Simulation summary

We ran r²SCAN on r²SCAN+rVV10 geometries on a surface F atom (bonded to Zr of the adsorbate; 0.1 Å above the adsorbate-free surface's top heavy atom) beside reacted ZrCl4 (split into Cl3FZr (with F from the slab, on F) and Cl (on Si)) on Si(111), with one F on each top Si atom (coverage 0.87 per nm²) (remark: an idealized termination; other products may be lower) and found that its ground-state q_Bader(F) is -0.74 e and its Bader charge of F with the core hole (hole charge included) is -0.03 e.
We ran DFT-r2SCAN on the F_O–Sr_Hf center in ZrHfO₄ (#7) (polar orthorhombic phase, Hf and Zr in alternate (001) planes, charge -1, on the O site with 2 Hf at 2.04 to 2.13 Å and 1 Zr at 2.17 Å, atom: F with 1 Hf at 2.15 Å, 1 Zr at 2.15 Å, 1 Sr at 2.26 Å and 5 O at 2.35 to 2.77 Å, part of the defect) and found that its F Bader charge q (ground state) is -0.81 e.
We ran r²SCAN on r²SCAN+rVV10 geometries on a surface F atom (bonded to Al, and to Ga of the adsorbate; 0.1 Å below the adsorbate-free surface's top heavy atom; one of 2 alike) beside reacted GaMe3 (split into C2H6Ga (on Al and F) and CH3 (on Al)) on partially F-terminated AlN(0001) (three F to every four top Al atoms) (coverage 1.00 per nm²) (remark: the slab has an unscreened polarization field; other products may be lower) and found that its ground-state q_Bader(F) is -0.84 e, its Bader charge of F with the core hole (hole charge included) is -0.05 e and its max–min spread in initial-state F 1s chemical shifts among like atoms is 0.06 eV.
When an F atom (bonded to Pt of the surface; F-surface Pt 1.95 Å) of reacted ClF3 (split into ClF (on Pt) and 2 × F (on Pt)) on bare Pt(111) (coverage 0.94 per nm²) is calculated with r²SCAN on r²SCAN+rVV10 geometries (remark: other products may be lower), the ground-state q_Bader(F) is -0.55 e, the Bader charge of F with the core hole (hole charge included) is 0.01 e and the screening electrons gained by the adsorbate with the core hole (Bader count, which overstates charge transfer) is 0.51.
When an added F atom (bonded to 1 Si at 1.65 Å and 1 Ti at 2.21 Å with an angle of 128°; 2.0 Å into the amorphous SiO2 from the electrode's outer plane) at F on O's site (2.0 Å into the amorphous SiO2 from the electrode's outer plane) in a stack of amorphous SiO₂ film with TiN(001) top and bottom electrodes and 1.7 × 10¹⁴ cm⁻² of extra oxygen is calculated with DFT-r2SCAN (remark: one small model of the interface), the q_Bader(F) in the ground state is -0.89 e and the number of electrons gained by the core-ionized atom in bands within ~1 eV of EF is 0.00.
When an F atom (bonded to 3 La of the surface) of reacted F2 (split into 2 × F (on La)) on bare hexagonal La2O3(0001) (coverage 0.83 per nm²) is calculated with r²SCAN on r²SCAN+rVV10 geometries (remark: other products may be lower; a little less sure, as it converged slowly), the Bader charge of F with the core hole (hole charge included) is -0.03 e and the screening electrons gained by the adsorbate with the core hole (Bader count, which overstates charge transfer) is 0.22.
When an F atom (bonded to 2 Hf of the surface) of reacted NF3 (split into F2N (on N) and F (on Hf)) on aminated m-HfO₂(001) with 3.8 bridging NH₂/nm² and 3.8 bridging OH/nm² (coverage 0.95 per nm²) is calculated with r²SCAN on r²SCAN+rVV10 geometries (remark: the surface is metastable, as it has a lower form; other products may be lower), the ground-state q_Bader(F) is -0.76 e, the Bader charge of F with the core hole (hole charge included) is -0.01 e and the screening electrons gained by the adsorbate with the core hole (Bader count, which overstates charge transfer) is 0.21.
When F bound to the V vacancy in VC (#225) (F next to 5 V and 10 C, host C displaced off the lattice sites) is calculated with DFT-r2SCAN (remark: run without spin, though r2SCAN would give the crystal moments), the partial charge on fluorine from Bader analysis is -0.83 e and the V_Bader(F) is 9.4 Å^3.
When cleavage fracture along a (111) sheet of F_i defects in Rh (#225) (4.0 F per nm² or 1 per 4 primitive cells of the plane, neutral cell, cut between atomic planes 2.19 Å apart, with F on the relaxed surface after cleaving) is calculated with DFT-r2SCAN (remark: r2SCAN probably overstates the clean faces' magnetism), the partial charge on fluorine from Bader analysis is -0.64 e, the closest F-Rh contact is 2.22 Å and the z(F) − z(topmost host atom) is 1.57 Å.